* reaction Rh(MeCp)(chd)(g) + 12 O2(g) → Rh(s) + 12 CO2(g) + 15/2 H2(g), chd: 1,3-cyclohexadiene: ωB97M-V with measured sublimation enthalpies (remark: this method missed its lab check) reaction enthalpy at 298 K -50.11 eV
* reaction CoCp2(g) + CH3CH2OH(g) → Co(s) + 2 CpH(g) + CH3CHO(g): ωB97M(2) with measured sublimation enthalpies (remark: the same calculation in ωB97M-V missed its lab check) reaction enthalpy at 298 K 1.69 eV